We ran the study of a defect (r2SCAN+rVV10, against HSE06's band edges, with one trapped carrier's self-interaction removed) on Sn<sub>Sb</sub> in ordered In<sub>0.5</sub>Al<sub>0.5</sub>Sb in #115 and found that its defect formation enthalpy at mid-gap E<sub>F</sub> under the growth conditions most favourable to the defect is 0.34 eV. We ran r2SCAN+rVV10 on YSb3Se6 in P21/m and found that its D<sub>calc</sub> is 5.54 g/cm3, its energy relative to competing phases is 12 meV/atom and its cohesion energy is 3.63 eV/atom. We ran DFT-r2SCAN on Hf<sub>15</sub>NiO<sub>32</sub> in #1 and found that its ΔE<sub>f</sub> is -3.6 eV/atom. When the (001) surface plane of Ba<sub>2</sub>C<sub>3</sub> in #12 is calculated with the study of adsorption in HSE06 (starting from r2SCAN's structures), the ΔE_O* (HSE06) is 0.11 eV, the ΔE_S* (HSE06) is -1.59 eV and the oxygen adsorption energy minus sulfur adsorption energy with the HSE06 hybrid functional is 1.70 eV. When Pd2Ga2Al in P-3m1 is calculated with DFT-r2SCAN, the shear modulus G is 52 GPa and the Young's modulus E is 138 GPa. When In<sub>2</sub>Ca<sub>8</sub>O<sub>11</sub> in #63 is calculated with DFT-r2SCAN, the bulk modulus is 122 GPa. When Ga<sub>6</sub>AgBr<sub>6</sub>Cl<sub>5</sub> in #1 is calculated with r2SCAN+rVV10, the D<sub>calc</sub> is 3.92 g/cm3, the energy relative to competing phases is 57 meV/atom and the cohesion energy is 2.92 eV/atom. When CsBiO2 in R-3 is calculated with DFT-HSE06, the calculated E<sub>gap</sub> is 3.3 eV. When the (111) surface plane of SnCuCoHf in #216 is calculated with DFT-r2SCAN, the surface energy γ is 1.6 J/m². When GaIn<sub>13</sub>MnMgLiAs<sub>16</sub> in #1 is calculated with r2SCAN+rVV10 (remark: the magnetic order is undecided), the maximum magnetic moment on an individual atom is 4.00 μB, the magnetization is 0.05 T and the unsigned degree of spin polarisation at E<sub>F</sub> is 63 %. When Li2BaGeTe4 in I-42m is calculated with HSE06+D3, the ΔE<sub>f</sub> is -1.0 eV/atom. When Al<sub>2</sub>MgTe<sub>4</sub> in #7 is calculated with r2SCAN+rVV10, the shear modulus G is 17 GPa and the Young's modulus E is 43 GPa. When Mg2Ir5ZnB2 in P4/mbm is calculated with DFT-r2SCAN, the mean atomic volume is 13 A^3/atom. We ran DFT-r2SCAN on the (0001) surface plane of Bi<sub>14</sub>Au<sub>14</sub>Ba<sub>13</sub> in #164 and found that its E<sub>vac</sub> − E<sub>F</sub> is 5.2 eV. We ran PBE0 on CaBiMgO2(AsO4) in Pnma and found that its calculated minimum vertical gap between the valence and conduction bands is 5.46 eV and its D<sub>calc</sub> is 5.17 g/cm3. When interstitial H in Ac3AlO6 in Cmc21 is calculated with derived from HSE06, and from the study of a defect (r2SCAN, against HSE06's band edges), the H⁺ formation energy at the hydrogen donor level is 1.47 eV.